Crystal; Space group; Case; Method; Remark; Calculated band gap [eV]; experimental value
KScZr2O6; Amm2, #38; -; DFT (PBEsol); -; 3.4; -
BiNbBr8; C2/m, #12; (001) biaxial strain, ε∥ = +1.5%, ε⊥ = 0; HSE06@PBE; -; 1.4; -
BaZnF4; R-3m, #166; -; HSE06@PBE; -; 5.9; -
RuNiGe2; P4/mmm, #123; -; DFT (r2SCAN); -; 0.0; -
Hf2Sn2S7Se; Cm; +3% uniaxial strain along [001]; hybrid DFT (HSE06); -; 0.8; -
NaLiSe2; P3m1, #156; -; HSEsol; -; 1.2; -
MgBr2; R-3m, #166; in the MgCl2 lattice; PBE+D3; -; 4.8; unstrained MgBr2 (P-3m1): band gap = 8.2 eV
Sn2ZrTiO6; Amm2, #38; -; HSEsol; doubtful: the step to a band edge, which was taken from another method's bands, may not hold here; 2.7; -